{"compound": "diffusion of the interstitial B along the coincidence interface of tetragonal MoSi2(110) with N-terminated TiN(111)", "system": "near-coincidence 4:9 cell, rotated through 0.1°, TiN layer under 0.9% and 0.6% in-plane strain", "method": "RPBE", "remark": "the same calculation in r2SCAN missed its lab check; an idealized interface; some host atoms leave their sites in the lowest form", "migration barrier along [-111] [eV]": 2.24, "in-plane diffusion barrier normal to [-111] [eV]": 2.24, "minimum migration barrier over directions, relative to the bulk value [eV]": 0.45, "migration barrier in the easiest direction minus the bulk's, plus the segregation energy [eV]": -2.04}
{"compound": "monoclinic HfO2", "space_group": "P2_1/c", "system": "Zr(Hf)-Ba(Hf) pair, charge -1, spin 1/2, about C1 symmetry, nucleus: O with 2 Hf at 2.00 to 2.07 Å, 1 O at 2.04 Å and 1 Ba at 2.45 Å, 2.04 Å from the atom with the most spin", "method": "r2SCAN on HSE06 geometries", "remark": "this charge is never the stable one; in a test radical the isotropic part was over 25% off the all-electron value", "¹⁷O Fermi contact term [MHz]": -84.5, "¹⁷O anisotropic HFCC A_aniso (A∥ = A_iso + 2A_aniso) [MHz]": -71.9}
{"compound": "hydroxylated (0001) slab of hexagonal La2O3 (OH coverage: 10.0 nm⁻²)", "system": "N atom (in C6H19N3OTa; bonded to 2 C and Ta) of the adsorbed product of the step O-Ta(NMe2)4* + H2O → O-Ta(NMe2)3(OH)* + HNMe2 (earlier: Ta(NMe2)5 binds at O-H and loses NMe2 as HNMe2), coverage 0.83 × 10¹⁴ cm⁻²", "method": "r2SCAN ΔSCF on r2SCAN+rVV10 geometries", "remark": "not checked against measurements; one of several forms of this termination; the surface is metastable, as it has a lower form; the product may have lower forms", "initial-state N 1s chemical shift relative to N bonded to 2 C and Ta in gaseous PDMAT, averaged over 5 such sites [eV]": -1.26}
{"compound": "ordered Hf0.5Zr0.5O2", "space_group": "Pc", "system": "Ti(Hf)-N(O) pair, polar orthorhombic phase, Hf and Zr in alternate (001) planes, charge +1, on the O site with 2 Hf at 2.04 to 2.14 Å and 1 Zr at 2.17 Å, atom: O with 1 N at 1.51 Å, 1 Ti at 1.92 Å and 1 Zr at 2.24 Å, 1.5 Å from the defect", "method": "PBEsol ΔSCF on r2SCAN geometries", "remark": "such values missed their lab check", "oxygen 1s core-electron binding energy minus its value at the same site in the defect-free lattice [eV]": 1.95, "O 1s BE shift referenced to the mean over O sites in the pristine host [eV]": 1.72}
{"compound": "monoclinic HfO2(001) between TaN(001) electrodes", "system": "Hf atom (bonded to 4 O at 1.97 to 2.20 Å and 1 C at 2.19 Å; bonded to the added C; 2.9 Å into the monoclinic HfO2(001) from the electrode's outer plane) at C on O's site (2.2 Å into the monoclinic HfO2(001) from the electrode's outer plane) in a stack", "method": "LAK ΔSCF on r2SCAN geometries", "remark": "atoms' shifts narrowly missed their lab check; one small model of the interface; the stack has a lower, rebuilt form; without the defect, a final state screened by an electron from the metal, up to 1 eV under the poorly screened one; a final state screened by an electron from the metal, up to 1 eV under the poorly screened one; the frozen core made Hf's shifts 21% too large in test molecules", "Hf 4f binding energy shift with respect to the same atom without the defect [eV]": -0.52}
{"compound": "bare rhodium (111) substrate", "system": "band of the C-H stretch of CH3 bonded to two Rh (the lower in wavenumber of 2 such; one mode per cell) at the reacting site before the step Me* + H* → CH4 (earlier: CH4 dissociates at a bond to H), 1.0 nm² supercell", "method": "r2SCAN+rVV10", "average length of the stretching bonds [Å]": 1.153, "Cartesian interatomic force constant along the bond [eV/Å²]": 17.6}
{"compound": "cubic Y2O3", "system": "Ni(Y), charge state +1, at the Y site with 6 O neighbors at 2.28 Å", "method": "r²SCAN", "remark": "such values missed their lab check, which had only other elements", "initial-state Y 3d BE shift vs. the perfect crystal (avg. of 6 atoms, 3.4 Å from defect center) [eV]": 0.34, "initial-state Y 3d BE shift vs. the perfect crystal (avg. of 4 atoms, 4.0 Å from defect center) [eV]": 0.35}
{"compound": "interstitial Rh in Si-rich a-SiN:H (13 at.% H)", "system": "charge +3, Fermi level at the gap centre, ⟨lowest-energy site⟩ averaged over the simulation cells", "method": "PBEsol on r2SCAN geometries", "remark": "not checked against measurements; the glass is a bond-switching model", "solution energy referenced to bulk Rh [eV]": 3.97, "formation energy with μ_Rh set to the energy of an isolated Rh atom [eV]": -2.71}
{"compound": "amorphous In-Ga-Zn oxide (In:Ga:Zn = 1:4:1)", "system": "Ga atom (neighbours O at 1.83, 1.85 and 1.86 Å; H at 1.71 Å; nearest metal In at 3.04 Å; 1.71 Å from the defect) at an O vacancy holding one H (charge +1; as H on metal; the missing O was bonded to 2 Ga and 1 Zn; nearest metals Ga at 1.9 Å, Ga at 1.9 Å, Zn at 2.3 Å, Zn at 3.6 Å and Zn at 3.7 Å)", "method": "r²SCAN", "remark": "not checked against measurements; a learned potential made the glass; without the cell's charged background, about 0.2 eV higher per unit of positive charge; with the core hole its sign may differ", "initial-state gallium 1s core-electron binding energy minus its mean value in the film without defects [eV]": 0.81, "Ga 1s BE shift (initial state only, same atom, defective minus pristine) [eV]": 0.69}
{"compound": "a-In–Ga–Zn–O with cation ratio In:Ga:Zn = 1:3:6", "system": "Zn atom (bonded to 4 O; 3.58 Å from the defect) at interstitial H (charge -1; as H on metal; nearest metals Ga at 1.6 Å, Ga at 2.0 Å, Ga at 2.9 Å, In at 3.0 Å and Zn at 3.3 Å)", "method": "LAK on r2SCAN geometries", "remark": "such values missed their lab check; a learned potential made the glass; usually not the lowest form at this charge", "electric quadrupole interaction constant C_Q(⁶⁷Zn) [MHz]": 9.3}
{"compound": "a-Al2O3/a-In3GaZn2O8 stack", "system": "Ga atom (bonded to 4 O at 1.89 to 2.01 Å and 1 F at 1.95 Å; bonded to the added F; 1.1 Å into the amorphous In3GaZn2O8 from the interface) at an O vacancy with added 2 F (charge 0; 0.7 Å into the amorphous In3GaZn2O8 from the interface) in a stack", "method": "PBEsol ΔSCF on HSE06 geometries", "remark": "atoms' shifts narrowly missed their lab check; one small model of the interface", "ΔBE(Ga 2p) vs. the interior mean of defect-free amorphous In3GaZn2O8 [eV]": 0.63, "Ga 2p ΔBE (initial-state part, ref. mean BE inside a-In3GaZn2O8 without the defect) [eV]": 0.47, "final-state contribution to the Ga 2p core-level shift relative to the mean line inside defect-free amorphous In3GaZn2O8 [eV]": 0.16}
{"compound": "2H-WS2", "space_group": "P6_3/mmc", "system": "N(S)-C(S) pair, 2H polytype, at the measured lattice, charge -1, C3v symmetry, local vibrational mode: the 4th highest of 4, shared by the defect's C and N", "method": "r²SCAN", "remark": "may lie within the host's longitudinal optical band", "vibrational frequency in the harmonic approximation [cm-1]": 467, "ν̃_harm (¹⁴N → ¹⁵N at the defect's N) [cm-1]": 462, "vibrational frequency in the harmonic approximation with the defect's C labelled as ¹³C rather than ¹²C [cm-1]": 463}
{"compound": "gas-phase proton-transfer reaction SiH(CH3)(NH2)2 + NH3 → SiH(NH2)3 + CH4", "method": "r2SCAN-D4//ωB97X-D3(BJ)", "reaction enthalpy ΔH_r (298 K) [kJ/mol]": -70.9}
{"compound": "(111) face of Si with one Si–H bond per top-layer atom", "system": "ordered monolayer of the alkene C8H7F9 (Si-H* + R-CH=CH2 → Si-CH2CH2R*, R = 1H,1H,2H,2H-perfluorohexyl), Γ = 2.23 molecules nm⁻², 2/cell", "method": "r2SCAN+rVV10 on rev-vdW-DF2 geometries", "remark": "this kind of calculation missed its lab check; such changes were mostly too negative", "coating-induced work function change Δφ from the vacuum level shift under flat-band conditions [eV]": -0.15}
{"compound": "Ni_3 on θ-TaN(0001) terminated by 1 ML NH at the next N sites", "system": "lowest total energy among the structures sampled, no cluster-surface reaction", "method": "RPBE", "remark": "the same calculation in r2SCAN+rVV10 missed its lab check; rests on an intact structure that is metastable against reacting with the surface; an idealized termination", "binding energy per atom relative to isolated adatoms (positive = bound) [eV]": 0.65, "E_form per atom (vs. bulk metal) [eV]": 1.76, "average binding energy per atom of the supported cluster, free-atom reference (positive = bound) [eV]": 2.38}
{"compound": "gaseous BMe2(OSiMe3)", "system": "name: dimethyl(trimethylsiloxy)borane", "method": "G0W0@ωB97X-D3(BJ)//ωB97X-D3(BJ)", "binding energy of occupied level 1, counted from the highest, with levels of like energy grouped [eV]": 10.2, "binding energy of occupied level 2, counted from the highest, with levels of like energy grouped [eV]": 10.8, "binding energy of occupied level 3, counted from the highest, with levels of like energy grouped [eV]": 11.1, "binding energy of occupied level 4, counted from the highest, with levels of like energy grouped [eV]": 12.8, "binding energy of occupied level 5, counted from the highest, with levels of like energy grouped [eV]": 13.6, "binding energy of occupied level 6, counted from the highest, with levels of like energy grouped [eV]": 14.0}
{"compound": "hydroxylated α-Al2O3(0001), with 15.3 bridging OH per nm²", "system": "band of the Al-O stretch of OH bonded to two Al (one mode per cell) at the reacting site before the step O-HfCl3* + H2O → O-HfCl2(OH)* + HCl (earlier: HfCl4 binds at O-H and loses Cl as HCl), 1.4 nm² cell", "method": "PBEsol", "remark": "not checked against measurements; less sure, as it couples to atoms that were held; rough, from few k-points", "IR intensity per cell summed over both in-plane directions [km/mol]": 270}
{"compound": "a-In–Ga–Zn–O with cation ratio In:Ga:Zn = 3:1:1", "system": "O atom (bonded to 1 In, 1 Ga and 1 Zn at 1.89 to 2.09 Å), non-defective cell, melt-quench realization 6", "method": "LAK on r2SCAN geometries", "remark": "such values missed their lab check; a learned potential made the glass", "¹⁷O quadrupolar coupling constant C_Q [MHz]": 4.45}
{"compound": "amorphous La2Si2O7", "system": "reaction Si-O + NH3 → Si-NH2 + H-O of one molecule with one Si-O bond, at one 1.63 Å bond picked for a low transition state, with the attacked Si bonded to 4 O, and the leaving O to 1 Si and 2 La at angles of 100° and 130° to the bond, at the transition state", "method": "r2SCAN+rVV10", "remark": "a learned potential made the glass; other bonds change too; the highest of 3 saddles", "attacked-Si Bader charge [e]": 3.22, "Bader effective charge of the departing O atom [e]": -1.42, "Bader charge q of the N from the incoming molecule [e]": -1.39, "Bader charge on the transferred H atom [e]": 0.63}
{"compound": "Wulff-shaped particle of α-PbO2-type (Pbcn) GeO2", "system": "μ_H2O − E_H2O(gas) = -1.5 eV at 0 K, bulk plus surface energy terms only", "method": "PBEsol on r2SCAN+rVV10 geometries", "remark": "the same calculation in r2SCAN+rVV10 missed its lab check; rough under about 2 nm", "equivalent sphere diameter below which it is more stable than the rutile (P42/mnm) phase (at that phase's density) [nm]": 0.56}
{"compound": "(Mg, Nb) co-doped monoclinic ZrO2 (P21/c) with 6.25% Mg and 12.5% Nb on the cation sites", "system": "zero stress, one Zr26Nb4Mg2O64 special quasirandom structure (SQS)", "method": "r2SCAN+rVV10", "mean strain-clamped static permittivity, electronic plus ionic": 21.0, "minimum principal static dielectric constant (clamped, constant strain)": 17.1, "intermediate principal value of the clamped static dielectric tensor": 22.0, "highest principal static k value at fixed strain": 24.0}
{"compound": "molybdenum substituting for aluminum near the interface of amorphous Al2O3 on amorphous InGa3Zn2O8", "system": "0.0 Å from interface 1 in a-InGa3Zn2O8, coordinated by 5 O", "method": "HSE06", "remark": "one site in one model; the glass itself may hold the carrier; includes rebonding", "energy of the vertical +2 → +1 charge transition level measured from the valence band edge of amorphous InGa3Zn2O8 [eV]": 3.63, "Franck-Condon shift in the final state of the +2 → +1 charge transition [eV]": 1.17, "energy of the vertical +1 → +2 charge transition level measured from the valence band edge of amorphous InGa3Zn2O8 [eV]": 1.15, "Franck-Condon shift in the final state of the +1 → +2 charge transition [eV]": 1.31, "ΔQ = (Σ m_i ΔR_i²)^½ between charge states +2 and +1 [amu^½ Å]": 4.4}
{"compound": "polar Pca2₁ Hf0.5Zr0.5O2 with cation-site fractions of 9.38% Y and 9.38% V", "system": "fully relaxed (zero stress), one Hf13Zr13Y3V3O64 SQS realization, single ferroelectric domain, Voigt axes 1 ∥ long lattice vector and 3 ∥ P counted from fluorite", "method": "HSE06", "remark": "not checked against measurements; the polar phase is strongly distorted", "stiffness coefficient C11 [GPa]": 210, "stiffness coefficient C22 [GPa]": 336, "stiffness coefficient C33 [GPa]": 354, "stiffness coefficient C23 [GPa]": 123, "stiffness coefficient C13 [GPa]": 61, "stiffness coefficient C12 [GPa]": 82}
{"compound": "gas-phase ligand exchange MoO2(acac)2 + BH3 → MoH(O)2(acac) + BH2OC(CH3)(CHC(CH3)(O))", "system": "acac: acetylacetonate", "method": "ωB97X-D3(BJ)", "relative entropy ΔS of the singlet TS in step 2 of 2 at 298 K and 1 bar (separated reactants as zero) [J/(mol K)]": -148.2, "ΔE_ZPE (separated reactants → transition state of singlet step 2 of 2) [kJ/mol]": 10.4}
{"compound": "zb-GaN with 18.8% of the cations replaced by Mg and 6.25% of the N sites left vacant for charge compensation", "system": "zero stress, one Ga39Mg9N45 special quasirandom structure (SQS)", "method": "r²SCAN", "remark": "not checked against measurements", "a-axis lattice constant [Å]": 4.566}
{"compound": "a-In–Ga–Zn–O with cation ratio In:Ga:Zn = 2:1:2", "system": "O atom (neighbours Ga at 1.81 Å (which has 4 O), Zn at 2.00 Å (4 O), In at 2.11 Å (5 O)), non-defective cell, melt-quench realization 6", "method": "r²SCAN", "remark": "not checked against measurements; a learned potential made the glass", "initial-state oxygen 1s core-electron binding energy minus its mean value in the film without defects [eV]": -0.39}
{"compound": "protolysis of Hf(N(CH3)2)4 by H2O2 in the gas phase, giving Hf(N(CH3)2)3(OOH) and HN(CH3)2", "method": "ωB97X-D3(BJ)", "first reactant's reacting Hf–N bond length [Å]": 2.05, "MBO of the reacting Hf–N bond in reactant 1": 1.04, "Hirshfeld partial charge on the Hf atom of the first reactant [e]": 0.70, "d(H–O) of the reacting bond in the second reactant [Å]": 0.97, "second-reactant Mayer bond order for the H–O bond that undergoes reaction": 0.98}
{"compound": "clean Si0.25Ge0.75(001) (2 × 1)", "system": "band of the Si-Si stretch of SiH3 bonded to Si (mixed with the motion of the slab's own bonds; one mode per cell) at the reacting site after the step Si2H6(g) → Si2H5* + H* (at the two atoms of one dimer (bare Si and bare Si)), 2.5 nm² supercell", "method": "PBEsol", "remark": "not checked against measurements; the product may have lower forms", "I_IR per cell (E ⊥ surface) [km/mol]": 0.1}
{"compound": "wurtzite GaN with Ca on 25% of the cation sites and Sn on 25% of the cation sites", "system": "stress-free, one quasi-random Ga24Ca12Sn12N48 cell, uniform polarization reversal through the layered hexagonal structure", "method": "r2SCAN+rVV10", "remark": "not checked against measurements", "switching barrier E_b [meV per formula unit]": 230.8, "relative energy of the reversed state (initial state = 0, dopants not redistributed) [meV per formula unit]": 1.1, "½ΔP on switching, c-axis component [μC/cm²]": 109.3}
{"compound": "Al7BN8", "space_group": "Cm", "system": "Bi on Al's site, an ordered alloy, on the 4b site with 4 N neighbours at a mean 1.88 Å", "method": "HSE06", "closest bismuth–nitrogen distance, charge state -1 [Å]": 2.14, "Δr(Bi) from the lattice site, q = -1 [Å]": 0.22, "closest bismuth–nitrogen distance, charge state -2 [Å]": 2.17, "Δr(Bi) from the lattice site, q = -2 [Å]": 0.27}
{"compound": "symmetrically dimerized bare diamond(100)(2×1) surface", "system": "C atom (in C4H12NSi; bonded to 3 H and Si; one of 2 alike) of reacted SiMe3(NMe2) (split into C4H12NSi (on C) and CH3 (on C)), coverage 0.99 × 10¹⁴ cm⁻²", "method": "HSE06 ΔSCF on r2SCAN+rVV10 geometries", "remark": "not checked against measurements; other products may be lower", "XPS chemical shift of C 1s with respect to C bonded to 3 H and one Si in gaseous (dimethylamino)trimethylsilane [eV]": 0.07}
{"compound": "surface reaction SiH3N(CH3)2* → N(CH3)2* + SiH3* over Si-terminated tetragonal MoSi2(112) pre-covered by 1.8 adsorbed C6H6 per square nanometre", "system": "1.65 nm² surface supercell", "method": "harmonic transition-state theory on optB88-vdW//rev-vdW-DF2", "remark": "the same calculation in rev-vdW-DF2 missed its lab check on clean surfaces' barriers; an adsorbed state may be short-lived; the barrier may be too high, as the path starts above the reactants' lowest state; the surface itself rearranges; may be too fast, as any rise to the separated fragments isn't counted", "log10(k_f/s⁻¹) at 200 °C": 1.1, "log10(k_f/s⁻¹) at 300 °C": 3.1, "log10(k_f/s⁻¹) at 400 °C": 4.6}